8H-ZnS [P63mc], +2% uniaxial strain along [0001]
functional: r2SCAN meta-GGA
lattice constant a: 3.791 Å
cell length c: 25.40 Å
D_calc: 4.095 g cm⁻³
mean nearest-neighbour (NN) spacing: 2.337 Å
shortest center-to-vertex distance in the Zn coordination polyhedron: 2.337 Å
longest Zn–X distance (X = first-shell neighbor): 2.357 Å
lab value: unstrained ZnS (8H, P63mc): a = 3.82, c = 24.96 Å; unstrained ZnS (phase not stated): density 4.1 g/cm³ (Ag-activated, small amount)

SnGe₂SiO₈ [No. 71]
functional: rigid-ion Morse (force field)
mean atomic volume: 9.8 Å3/atom

MoSe₂, two-dimensional crystal, uniaxial strain of +2.4% in the sheet plane, transverse to the shortest primitive vector
functional: HSE03
calculated lowest direct bandgap: 1.774 eV

MnVO3 [R3c]
functional: HSE06 hybrid DFT
net magnetic moment μ: 0.00 μB/atom

Cu₃PAs [No. 25]
functional: WC
remark: doubtful: it includes the strain energy of another functional's geometry
formation enthalpy: 0.08 eV atom⁻¹

Li₄ZrO₄ [No. 63]
functional: vdW-DF-cx
CBM effective mass: 0.70 mₑ

BaSrScTaO₆ [No. 129]
functional: DFT (PBE)
remark: doubtful: it includes the strain energy of another functional's geometry
ΔE vs. F-43m order: -4.599 meV/atom

FeCo₂ [No. 12], (001)-plane biaxial strain: +1.5%
functional: DFT (PBEsol)
lattice constant a: 8.274 Å
b-axis length: 2.501 Å
cell length c: 6.948 Å
D_calc: 8.888 g cm⁻³
mean nearest-neighbour (NN) spacing: 2.432 Å
shortest center-to-vertex distance in the Fe coordination polyhedron: 2.469 Å

TiSiO4 [P21/c]
functional: PET-OMAD-S (machine-learned potential)
mean atomic volume: 9.0 Å3/atom

L12 Ni₃Mn [No. 221], (111)-plane biaxial strain: +1%
functional: WC
near-Fermi-level density of states (DOS, window half-width ≈ 0.2 eV): 1.038 states/eV per atom
spin polarization near the Fermi level: 6.48 %
largest single-site spin moment (m_max): 3.040 μ_B
lab value: unstrained Ni3Mn (Pm-3m): ordered moment 3.2 μB (for Mn, ordered alloy)

Ir₂PtNiSi₄ [No. 6]
functional: r2SCAN meta-GGA
mean atomic volume: 14.0 Å3/atom

CdZnTe2 [P3m1]
functional: r2SCAN meta-GGA
remark: doubtful: it includes the strain energy of another functional's geometry
formation enthalpy: -0.54 eV atom⁻¹

NbGaC₂ [No. 164]
functional: DFT (PBEsol)
mean atomic volume: 12.8 Å3/atom

CdZnGa₄O₈ [No. 216], P = 20 GPa
functional: SevenNet-l3i5 (machine-learned potential)
mean atomic volume: 10.4 Å3/atom

Pb₃S₂Se [No. 139], (001)-plane biaxial strain: +1%
functional: DFT-LDA
strain energy: 2.469 meV/atom
direction-averaged in-plane stress σ_ip (positive for tension): 1.529 GPa

HfTi2VO8 [Pm], +2.4% uniaxial strain along [100], other dimensions held
functional: r2SCAN+D3(BJ)-ATM
calculated E_gap: 0.81 eV

BiRuAl₂O₆ [No. 146]
functional: AM05
calculated E_gap: 0.00 eV

Pb₂ZrTiO₆ [No. 107]
functional: rSCAN
calculated E_gap: 2.61 eV

Hg₃SSeTe [No. 156]
functional: DFT (PBE)
remark: doubtful
formation enthalpy: -0.14 eV atom⁻¹

Mn₄O₅ [No. 63]
functional: DFT (PBE)
remark: not the ground state
mean atomic volume: 10.4 Å3/atom

WAg [No. 221], P = 2 GPa
functional: DFT-LDA
near-Fermi-level density of states (DOS, window half-width ≈ 0.2 eV): 1.197 states/eV per atom
average electron speed at the Fermi level: 4.028 10⁵ m/s

Ca₂VPtO₆ [No. 12]
functional: PET-OMat-S (machine-learned potential)
mean atomic volume: 11.5 Å3/atom

HfSiC₂ [No. 186]
functional: DFT (PBE)
mean atomic volume: 13.3 Å3/atom

Sn [No. 12], P = 0.5 GPa
functional: DFT (PBE)
near-Fermi-level density of states (DOS, window half-width ≈ 0.4 eV): 0.508 states/eV per atom

Ti₄CN₃ [No. 65]
functional: DFT-LDA
near-Fermi-level density of states (DOS, window half-width ≈ 0.2 eV): 0.369 states/eV per atom

AuCu₃V₄O₁₂ [No. 148]
functional: PBE+U
net magnetic moment μ: 0.03 μB/atom

CdHg₂Te₃ [No. 5], +0.75% uniaxial strain parallel to [100]
functional: DFT (PBEsol)
lattice constant a: 7.850 Å
b-axis length: 4.527 Å
cell length c: 10.19 Å
D_calc: 8.228 g cm⁻³
mean nearest-neighbour (NN) spacing: 2.747 Å
shortest center-to-vertex distance in the Cd coordination polyhedron: 2.802 Å

BiFeO2F2 [C2/c]
functional: PBE+U
lattice constant a: 12.05 Å
b-axis length: 5.092 Å
cell length c: 5.820 Å
β (conventional cell): 102.5 degrees

zinc blende GaP [No. 216]
functional: SevenNet-l3i5 (machine-learned potential)
G_Hill: 38.34 GPa
VRH-averaged elastic modulus E: 97.82 GPa
elastic stiffness coefficient c11: 108.0 GPa
elastic stiffness coefficient c12: 54.98 GPa
elastic stiffness coefficient c44: 49.13 GPa
Poisson's ratio (Voigt–Reuss–Hill average): 0.276
lab value: shear modulus 56.5 GPa, Young's modulus 142 GPa, C11 140.5 GPa (cubic), C12 62.5 GPa (cubic, single crystal), C44 70.47 GPa (zincblende, single crystal, 300 K, n-type, 1-8e16 cm-3), Poisson's ratio 0.31 (single crystal)

Ba₃Zr₂Te₇ [No. 139]
functional: PET-MAD-S 1.6 (machine-learned potential)
frequency of the lowest Γ-point optical mode (negative values denote imaginary frequencies): -37.90 1/cm

ZrWTe₈ [No. 89]
functional: DFT (PBEsol)
lattice constant a: 6.478 Å
cell length c: 6.881 Å
D_calc: 7.452 g cm⁻³
mean nearest-neighbour (NN) spacing: 2.840 Å
shortest center-to-vertex distance in the Zr coordination polyhedron: 2.944 Å
longest Zr–X distance (X = first-shell neighbor): 2.944 Å

MoSeTe [No. 187], (0001)-plane biaxial strain: -2.4%
functional: HSE03
calculated E_gap: 0.62 eV